NiNb$_{2}$O$_{6}$ (space group P4$_{2}$/mnm); HSE06; computed band gap 3.55 eV; vs experimental value: NiNb2O6 (columbite-type orthorhombic, Pbcn): band gap 2.2 eV
CoMoSe$_{4}$ (space group P2/c); PBEsol+DMFT; largest lasting moment of a d shell in the paramagnet 0.129 μB; largest instantaneous moment of a d shell 1.784 μB; mass enhancement of the quasiparticles 1.162